Calculated properties

## trigermanium tetranitride (Ge3N4) in P31c, -2% (10-10) biaxial strain
PBEsol results
effective mass of electrons: 0.27 m_e